Calculated properties

SevenNet-0 (machine-learned potential) run on Al2O2Se (I4/mmm) finished: min. optical phonon freq. at Γ (imag. as negative) = -136.5 1/cm
DFT-PBEsol run on half-Heusler TiCoSb, +2.4% uniaxial deformation along [110], cell otherwise fixed finished: E_strained − E_unstrained = 7.410 meV/atom, axial stress under uniaxial loading (tensile positive) = 5.898 GPa